{"formula": "a-Al2O3–SiO2–ZrO2 (47.1 mol% Al2O3, 35.3 mol% SiO2, 17.6 mol% ZrO2)", "xc": "r²SCAN+rVV10", "remark": "a learned potential made the glass", "dens. [g/cm³]": 3.257, "E [GPa]": 124.493, "⟨CN_cation⟩": 4.600, "average distance between bonded atoms [Å]": 1.819, "energy of formation [eV per atom]": -3.186}
{"formula": "a-Si0.54B0.21Al0.16Y0.09O0.76N0.67", "xc": "r²SCAN with HSE06's shift", "remark": "a learned potential made the glass", "calculated Tauc bandgap E_g [eV]": 4.735, "refractive index at 633 nm": 1.812}